Simulation summary

When Pca2₁ Hf₀.₅Zr₀.₅O₂ with 3.12% Si on the cation sites (unstressed, disorder represented by a single Zr₁₆Hf₁₅SiO₆₄ quasirandom cell) is calculated with PBEsol (remark: not checked against measurements), the one third of the trace of the optical dielectric tensor is 5.31.
When polar orthorhombic (Pca21) ZrO2 with Gd on 18.8% of the cation sites and compensating vacancies on 4.69% of the O sites (stress-free, one quasi-random Zr26Gd6O61 cell) is calculated with PBEsol (remark: not checked against measurements; the polar phase is strongly distorted; a more distorted form of the stress-free polar phase is lower), the one third of the trace of the optical dielectric tensor is 5.27.
When Pca2_1 HfO₂:(Y,Gd) with 6.25% Y and 6.25% Gd on the cation sublattice and 3.12% charge-compensating V_O on the O sublattice (unstressed, disorder represented by a single Hf₂₈Y₂Gd₂O₆₂ quasirandom cell) is calculated with LDA (remark: not checked against measurements), the one third of the trace of the optical dielectric tensor is 5.01.
We ran r2SCAN+rVV10 on Hf₀.₅Zr₀.₅O₂ with the monoclinic P21/c structure, Be acceptors on 6.25% of the cation sublattice, O-site vacancies (3.12%) providing charge compensation (unstressed, disorder represented by a single Hf₁₅Zr₁₅Be₂O₆₂ quasirandom cell) (remark: not checked against measurements) and found that its one third of the trace of the optical dielectric tensor is 4.55.
When lanthanum and phosphorus co-doped tetragonal-phase Hf₀.₅Zr₀.₅O₂ (P42/nmc), at 6.25% and 6.25% of cation sites, respectively (unstressed, disorder represented by a single Hf₁₄Zr₁₄La₂P₂O₆₄ quasirandom cell) is calculated with r2SCAN (remark: not checked against measurements; the tetragonal cell is distorted, and is tetragonal only on average; the cell is held, and may deform if free), the one third of the trace of the optical dielectric tensor is 4.72.
When ZrO₂ with the monoclinic P21/c structure, Er acceptors on 6.25% of the cation sublattice, O-site vacancies (1.56%) providing charge compensation (unstressed, disorder represented by a single Zr₃₀Er₂O₆₃ quasirandom cell) is calculated with HSE06 (remark: not checked against measurements), the one third of the trace of the optical dielectric tensor is 4.43.
We ran HSE06 on N-doped m-Hf₀.₅Zr₀.₅O₂ (P21/c), 6.25% of anion sites substituted, with 3.12% compensating O vacancies (unstressed, disorder represented by a single Hf₁₆Zr₁₆O₅₈N₄ quasirandom cell) (remark: not checked against measurements) and found that its one third of the trace of the optical dielectric tensor is 4.51.
We ran r2SCAN on the tetragonal (P42/nmc) phase of ZrO₂ doped with Gd on 12.5% of cation sites, with 3.12% of the O sites vacant for charge compensation (on a (001) polar-phase template at 0% epitaxial strain, in its own energetically favored orientation, one Zr₂₈Gd₄O₆₂ quasirandom configuration) (remark: not checked against measurements; the tetragonal cell is distorted, and is tetragonal only on average) and found that its one third of the trace of the optical dielectric tensor is 4.87.
When silicon-doped tetragonal-phase ZrO₂ (P42/nmc), doping level 6.25% of cation sites (on a (001) polar-phase template at +1% epitaxial strain, in its own energetically favored orientation, one Zr₃₀Si₂O₆₄ quasirandom configuration) is calculated with LDA (remark: not checked against measurements; the tetragonal cell is distorted, and is tetragonal only on average), the one third of the trace of the optical dielectric tensor is 5.33.
We ran r2SCAN on Zn-doped polar orthorhombic Hf₀.₅Zr₀.₅O₂ (Pca2₁) with Zn on 3.12% of cation sites and charge-compensating vacancies on 1.56% of O sites (unstressed, disorder represented by a single Zr₁₆Hf₁₅ZnO₆₃ quasirandom cell) (remark: not checked against measurements) and found that its one third of the trace of the optical dielectric tensor is 4.83.
When tetragonal (P42/nmc) ZrO2 with Ga on 6.25% of the cation sites and Ta on 6.25% of the cation sites (stress-free, one quasi-random Zr28Ga2Ta2O64 cell) is calculated with HSE06 (remark: not checked against measurements; the tetragonal cell is distorted, and is tetragonal only on average; the cell is held, and may deform if free), the one third of the trace of the optical dielectric tensor is 4.66.
When polar orthorhombic (Pca21) HfO2 with La on 6.25% of the cation sites, Sc on 6.25% of the cation sites and compensating vacancies on 3.12% of the O sites (stress-free, one quasi-random Hf28La2Sc2O62 cell) is calculated with r2SCAN (remark: not checked against measurements), the one third of the trace of the optical dielectric tensor is 4.67.
When monoclinic (P21/c) ZrO2 with Y on 3.12% of the cation sites and V on 3.12% of the cation sites (stress-free, one quasi-random Zr30YVO64 cell) is calculated with r2SCAN (remark: not checked against measurements), the one third of the trace of the optical dielectric tensor is 4.91.
We ran r2SCAN+rVV10 on monoclinic (P21/c) HfO2 (stress-free) (remark: not checked against measurements) and found that its one third of the trace of the optical dielectric tensor is 4.58.
We ran PBEsol on Hf₀.₅Zr₀.₅O₂ with the monoclinic P21/c structure, Yb acceptors on 12.5% of the cation sublattice, O-site vacancies (3.12%) providing charge compensation (unstressed, disorder represented by a single Hf₁₄Zr₁₄Yb₄O₆₂ quasirandom cell) (remark: not checked against measurements) and found that its one third of the trace of the optical dielectric tensor is 4.94.
We ran PBEsol on 6.25 cat% Y-doped t-ZrO₂ (P42/nmc) with charge-compensating vacancies on 1.56% of the oxygen sites and dopants filling, one after another, neighboring cation layers normal to the polar-phase b axis (Zr₃₀Y₂O₆₃ cell at its equilibrium lattice parameters) and found that its one third of the trace of the optical dielectric tensor is 5.50.